According to DFT (r2SCAN), tetragonal LaAlSn (I41md, #109) has a states at Fermi level with spin-orbit coupling of 0.14 per eV per atom.

At the DFT (r2SCAN) level, Ta2Co (I4/mcm) shows a mean Bader basin volume (Ta) of 15.9 Å³ and a mean Bader basin volume (Co) of 14.2 Å³.

According to DFT (r2SCAN), monoclinic Ca3Au4Al2 (C2/m, #12) has a calculated band gap with spin-orbit coupling of 0.00 eV.

At the DFT (r2SCAN) level, tetragonal Hf2Co2Ir2ZnIn (P-4m2, #115) shows a calculated band gap with spin-orbit coupling of 0.00 eV.

At the DFT (r2SCAN) level, monoclinic CsRhMo2O8 (C2/m, #12) shows a distance to the next valence band of 0.18 eV.

At the DFT (r2SCAN) level, Fr2ScInF6 (Fm-3m) shows a mean electron effective mass of 0.84 electron masses.

At the r2SCAN+rVV10 level, cubic Ba4As2Se (Fd-3m, #227) shows a field gradient Vzz (Ba) of -7.28 ×10²¹ V/m², a field gradient's asymmetry (Ba) of 0.00, a quadrupole coupling size (Ba) of 41.5 MHz, a highest NQR line (Ba) of 20.8 MHz, a field gradient Vzz (As) of -5.01 ×10²¹ V/m² and a field gradient's asymmetry (As) of 0.00.

According to DFT (r2SCAN), monoclinic Y4RhGa (C2/c, #15) has a net magnetic moment of 0.0 μB per atom.

At the DFT (r2SCAN) level, tetragonal FeAuAl2 (P4/mmm, #123) shows a unscreened plasma energy of free electrons of 4.99 eV, a least unscreened plasma energy over polarisations of 3.84 eV, a lowest plasmon of 18.42 eV, a plasmonic quality −ε1/ε2 at 633 nm of 0.08, a sunlight absorbed by an opaque piece of 42 % and a daylight through a 10 nm film of 27 %.

At the DFT (r2SCAN) level, Sc3Hf3TaN8 (R-3m) shows a quadrupole coupling size (Hf) of 343 MHz, a highest NQR line (Hf) of 68.8 MHz, a field gradient Vzz (Ta) of 0.65 ×10²¹ V/m², a field gradient's asymmetry (Ta) of 0.00, a quadrupole coupling size (Ta) of 49.8 MHz and a highest NQR line (Ta) of 10.7 MHz.

According to hybrid DFT (HSE06), orthorhombic NiPdO3 (Imm2, #44) has a sizes of the largest moments within atomic spheres (Ni) of 1.66 μB.

According to r2SCAN+rVV10, orthorhombic FrCuCl2 (Cmcm, #63) has a volume of 27 Å³ per atom.